First-principles data

transition-state theory on ωB97M-V//r2SCAN+rVV10 gives the reaction O-H* + Mo(cht)(CO)3 → O-Mo(CO)3(cht·H)* (Mo(cht)(CO)3 = tricarbonyl(cycloheptatriene)molybdenum) on a-HfO₂ with a surface OH coverage of 6.7 per nm² (1.19 nm² cell, gas at 10 Pa) (remark: r2SCAN+rVV10 missed its lab check on sticking probabilities; a higher saddle may lie on the way; a lower path may exist; one patch of a glass that a learned potential made; the product can fall back, so it assumes a further step that takes 1 s; with estimated vibrations) a log10 of the net rate per site in s⁻¹, ignoring competing reactions (150 °C) of -11.0, a log10 of the net rate per site in s⁻¹, ignoring competing reactions (250 °C) of -10.4, a log10 of the net rate per site in s⁻¹, ignoring competing reactions (350 °C) of -11.3 and a log10 of the net rate per site in s⁻¹, ignoring competing reactions (450 °C) of -12.0.
transition-state theory on r2SCAN+rVV10 predicts that the reaction [C4H9S]* + AlEt3 → Et* + [C4H9S]AlEt2 (AlEt3 = triethylaluminium) at a full inhibitor layer of butanethiol (bound by BuSH → C4H9S* + ½ H2; 6.1 per nm²), less one molecule per cell, on clean (110) surface of tungsten (1.48 nm² cell, gas at 10 Pa) (remark: not checked against measurements; from a constrained structure, not a true saddle; the reference layer relaxed to a lower form; the separated products may be too high; with estimated vibrations) has a log10 of the net rate per site in s⁻¹, ignoring competing reactions (150 °C) of -15.5, a log10 of the net rate per site in s⁻¹, ignoring competing reactions (250 °C) of -11.7 and a log10 of the net rate per site in s⁻¹, ignoring competing reactions (350 °C) of -9.1.
transition-state theory on r2SCAN+rVV10 predicts that the reaction MoO2Br2 → MoO2Br* + Br* at a full inhibitor layer of butanethiol (bound by BuSH → C4H9S* + ½ H2; 5.6 per nm²) on pristine TiN(100) (1.78 nm² cell, gas at 10 Pa) (remark: not checked against measurements; from a constrained structure, not a true saddle; other bonds change too; the inhibitors move aside, over an unknown barrier; the reference layer relaxed to a lower form; the top is only an upper limit; the top may be a constrained point on the way into the layer; with estimated vibrations) has a log10 of the net rate per site in s⁻¹, ignoring competing reactions (250 °C) of -9.1 and a log10 of the net rate per site in s⁻¹, ignoring competing reactions (400 °C) of -7.5.
transition-state theory on optB88-vdW//r2SCAN+rVV10 gives the reaction CCTBA → Co2(CO)5(C6H10)* + CO* (CCTBA = dicobalt hexacarbonyl tert-butylacetylene) at a full inhibitor layer of aniline (bound by aniline → C6H6N* + ½ H2; 5.4 per nm²) on clean (111) surface of copper (1.48 nm² cell, gas at 10 Pa) (remark: not checked against measurements; a product has no bond to the surface, and might desorb; a structure isn't fully relaxed; a surface atom is drawn up, over an unknown barrier; from a constrained structure, not a true saddle; its electronic state is in doubt; the product can fall back, so it assumes a further step that takes 1 s; with estimated vibrations) a log10 of the net rate per site in s⁻¹, ignoring competing reactions (150 °C) of -24.3, a log10 of the net rate per site in s⁻¹, ignoring competing reactions (250 °C) of -22.3 and a log10 of the net rate per site in s⁻¹, ignoring competing reactions (350 °C) of -20.8.
transition-state theory on HSE06-D3(BJ)//r2SCAN+rVV10 gives the reaction Ru(tmm)(CO)3 → Ru(tmm)(CO)2* + CO (Ru(tmm)(CO)3 = tricarbonyl(trimethylenemethane)ruthenium) at a full inhibitor layer of (dimethylamino)dimethyl(octyl)silane (bound by SiMe2(nOct)(NMe2) + H* → SiC10H23* + C2H7N; 2.8 per nm²) on amorphous SiO2 with 4.1 OH per nm² (1.45 nm² cell, gas at 10 Pa) (remark: not checked against measurements; from a constrained structure, not a true saddle; one patch of a glass that a learned potential made; the final products' energy is unknown; the slab has a lower form; with estimated vibrations) a log10 of the net rate per site in s⁻¹, ignoring competing reactions (150 °C) of -45.2, a log10 of the net rate per site in s⁻¹, ignoring competing reactions (250 °C) of -36.9 and a log10 of the net rate per site in s⁻¹, ignoring competing reactions (350 °C) of -31.2.